Simulation summary

Calculations on monoclinic Cu2Ga2GeO6 (space group C2/m) (at 9 GPa) with PBEsol+D3(BJ) yield a computed smallest valence-to-conduction band gap at the same k-point of 1.170 eV.